Computed values

According to RPBE harmonic vibrations, Pd3Au/Pd(111) at +1.5% strain, 120 °C has a metal–CO stretching wavenumber at the top site of 432 1/cm and a C–O stretching frequency of atop CO of 2060 1/cm.

At the RPBE harmonic vibrations level, Pt(111)-supported Pt<sub>3</sub>Sn with an applied strain of −0.7% at 100 °C shows a metal–CO stretching wavenumber at the top site of 485 1/cm.